First-principles data

We ran HSE06 hybrid DFT on N on Si's site with added H near the interface of SiO2 on Si0.75Ge0.25(001) strained to Si (2.4 Å into the Si0.75Ge0.25 from interface 1) (remark: one site in one model; includes a wider rearrangement of the stack; this method missed its lab check) and found that its transition level above valence band of Si0.75Ge0.25 (0/-1) is 0.68 eV.
When indium and lanthanum co-doped zinc blende AlN, 4.17 at.% In and 4.17 at.% La on the cation sublattice (stress-free, one quasi-random Al44In2La2N48 cell) is calculated with r²SCAN+rVV10 (remark: not checked against measurements), the lattice constant a is 4.439 Å.
We ran rev-vdW-DF2//r²SCAN+rVV10 on the etch step *InF3 + *O + HF(g) + HF(g) → *InF3-F + *O-H + HF(g) (HF splitting its H-F bond over InF3 and O, with a second HF as the proton's relay) on fluorinated bixbyite In2O3(111), with 10.1 F per nm² (at a site with one In that starts bonded to O at 2.09, O at 2.17, O at 2.29, F at 2.11, F at 2.16 and F at 2.24 Å, 1.78 nm² cell) (remark: not checked against measurements; a higher saddle may lie on the way; a lower path may exist; a surface atom is also pulled from its site; the saddle covers only a later part of the step; the saddle covers only part of the step; the surface has many forms, and lower ones may exist) and found that its reverse barrier (from the adsorbed products) is 0.37 eV.
When gaseous La(SiH3)3 (name: tris(silyl)lanthanum) is calculated with G0W0@ωB97X-D3(BJ)//ωB97X-D3(BJ) (remark: not checked against measurements), the binding energy of occupied level 7 (counted from the highest, with levels of like energy grouped) is 16.8 eV, the binding energy of occupied level 8 (counted from the highest, with levels of like energy grouped) is 17.4 eV and the binding energy of occupied level 9 (counted from the highest, with levels of like energy grouped) is 26.4 eV.
When one Xe atom in amorphous GeSe2 (at one cell's bottleneck, centred 2.04 Å from the nearest atom of the undisturbed glass, closest contact Xe to Se 3.29 Å) is calculated with PBE0-D3(BJ) on r²SCAN+rVV10 geometries (remark: not checked against measurements; a learned potential made the glass; the top is approximate, as no saddle converged), the barrier to permeation (highest point of the easiest path through the glass, relative to the free gas) is 1.07 eV and the barrier to diffusion (highest point of the easiest path through the glass, relative to the lowest site) is 1.29 eV.
We ran r²SCAN+rVV10 on one HF molecule in amorphous Si44O66 cell representing SiOₓ at x = 1.5 (at one cell's lowest site, centred 2.51 Å from the nearest atom of the undisturbed glass, closest contact H to O 1.59 Å, at rest) (remark: the glass is a bond-switching model) and found that its Bader charge of the molecule is -0.05 e, its bond length in the molecule is 0.965 Å, its largest displacement of an atom of the glass is 0.09 Å and its strain energy of the glass is 0.08 eV.
We ran r²SCAN+rVV10 with HSE06 band edges + a hydrogenic model with r²SCAN's band mass on I on S's site in 1T-HfS2 in P-3m1 (remark: this method missed its lab check) and found that its transition level above valence band (+1/0) is 1.83 eV and its transition level below conduction band (+1/0) is 0.02 eV.
We ran LAK on r²SCAN geometries on a Ga atom (bonded to 4 O; 2.84 Å from the defect) at an O vacancy (charge +2; the missing O was bonded to 1 In and 2 Ga; nearest metals Ga at 2.1 Å, Ga at 2.4 Å, Ga at 2.8 Å, In at 3.2 Å and Ga at 3.4 Å) in indium gallium oxide (amorphous, 1 In per 2 Ga) (remark: such values missed their lab check; a learned potential made the glass; includes a lasting rearrangement of the glass) and found that its quadrupole coupling C_Q of ⁷¹Ga is 14.5 MHz.
When CH3CH(CH3)O adsorbed on the Co (0001) facet is calculated with rev-vdW-DF2, the shortest bond from adsorbate O to surface Co is 1.98 Å, the C-C bond length within the adsorbate is 1.52 Å and the C-O bond length within the adsorbate is 1.46 Å.
When the aqueous cleavage of the Si-H bond of SiH2(SiH3)-H (a cluster model of silicon) by HF2⁻ with NH4⁺ (3 further explicit waters, etchant at 1 mol/L, its parts already together, associative path) is calculated with PBE0-D3(BJ)/SMD//B3LYP-D4 (remark: this method missed its lab check), the Gibbs energy of the reactant complex relative to the separated reactants (25 °C) is 33.1 kJ/mol, the Gibbs energy of the first transition state relative to the separated reactants (Si-F forms and H transfer, 25 °C) is 69.9 kJ/mol, the Gibbs energy of the intermediate relative to the separated reactants (adduct, 25 °C) is 66.0 kJ/mol, the Gibbs energy of the second transition state relative to the separated reactants (Si-H breaks and H transfer, 25 °C) is 72.0 kJ/mol and the Gibbs energy of the product complex relative to the separated reactants (25 °C) is -36.3 kJ/mol.
We ran r²SCAN+rVV10 on strontium and silicon co-doped zinc blende GaN, 4.17 at.% Sr and 4.17 at.% Si on the cation sublattice (stress-free, one quasi-random Ga44Sr2Si2N48 cell) (remark: not checked against measurements) and found that its lattice constant a is 4.517 Å.
We ran PBEsol on HSE06 geometries on the S_O–Zr_Hf complex in monoclinic HfO2 (charge -1, spin 1/2, on the O site with 3 Hf at a mean 2.08 Å, about C1 symmetry, nucleus: O with 3 Hf at 2.13 to 2.25 Å and 1 Zr at 2.18 Å, 2.18 Å from the atom with the most spin) and found that its isotropic ¹⁷O hyperfine coupling a is 2.12 MHz, its axial ¹⁷O hyperfine coupling b (A∥ = a + 2b) is -5.54 MHz, its quadrupole coupling eQVzz/h of ¹⁷O is -0.43 MHz and its net spin on the atom (in its Voronoi cell) is 0.066 electrons.
We ran LAK ΔSCF on r²SCAN geometries on an In atom (with a share of the trapped electrons; neighbours O at 2.16, 2.17, 2.25, 2.30 and 2.39 Å; nearest metal In at 2.89 Å; 4.62 Å from the defect) at interstitial H (charge -1; as a hydroxyl; nearest metals Ga at 2.5 Å, In at 2.7 Å, In at 2.9 Å, In at 2.9 Å and In at 2.9 Å) in In-Ga-Zn oxide (amorphous, 10:1:1 metal atomic ratio) (remark: not checked against measurements; a learned potential made the glass; metals trap two of the electrons, and in HSE06 such forms are almost never as stable as charge +1; without the cell's charged background, about 0.2 eV higher per unit of positive charge) and found that its core-level In 3d binding-energy shift (relative to its element's mean in the defect-free film) is -0.16 eV.
We ran PBE0-D3(BJ)/SMD//B3LYP-D4 on wet-chemical cleavage of Si(OSiH3)2(SiH3)-H at the Si-H bond by OH⁻ together with N(CH3)4⁺ in aqueous medium, as a model of native oxide on Si (3 further explicit waters, etchant at 1 mol/L, its parts already together, an alternative to the lowest path found, associative path) (remark: this method missed its lab check) and found that its Gibbs energy barrier at 25 °C (largest rise from the reactants or any minimum reached first) is 35.0 kJ/mol.
When a surface Al atom (bonded to 3 N, and to O of the adsorbate; 1.7 Å below the adsorbate-free surface's top heavy atom) beside intact adsorbed MeOH on AlN(0001) with 75% F coverage relative to the top-layer Al sites (coverage 1.00 per nm²) is calculated with HSE06 ΔSCF on r²SCAN+rVV10 geometries (remark: its lab check passed, but had no case like this; the slab has an unscreened polarization field; the slab's own field lowers the top's lines by roughly 0.55 eV against the substrate's; a bond of the surface opens), the core-level Al 2p3/2 binding-energy shift (relative to the substrate's own line) is 0.35 eV.
We ran r²SCAN+rVV10 on the band of the symmetric C-H stretch of CH3 bonded to N (6 modes per cell) at the reacting site after the step Hf(NMe2)4 → Hf(NMe2)3* + NMe2* on O/Ru(0001) at θ = 1/4 ML, hcp hollow sites, (2×2) (1.0 nm² cell) (remark: such values missed their lab check in r2SCAN+rVV10; the product may have lower forms) and found that its harmonic wavenumber of the band's lowest mode is 2917 cm-1 and its harmonic wavenumber of the band's highest mode is 2973 cm-1.